{"compound": "orthorhombic ZrP2S6", "space_group": "Fdd2", "method": "r2SCAN+rVV10", "shortest P–S distance [Å]": 2.02, "shortest Zr–S distance [Å]": 2.57}
{"compound": "orthorhombic Cr2RhTe4", "space_group": "Fdd2", "method": "r²SCAN", "shortest Rh–Te distance [Å]": 2.63, "shortest Cr–Te distance [Å]": 2.68}
{"compound": "orthorhombic Sc5Au2Si2", "space_group": "Cmce", "method": "r²SCAN", "distance between nearest silicon atoms [Å]": 2.44, "shortest Sc–Si distance [Å]": 2.77, "shortest Sc–Au distance [Å]": 2.79}
{"compound": "monoclinic Sc2Ni2Zn3", "space_group": "C2/m", "method": "r²SCAN", "distance between nearest nickel atoms [Å]": 2.33, "shortest Ni–Zn distance [Å]": 2.38, "shortest Sc–Ni distance [Å]": 2.61}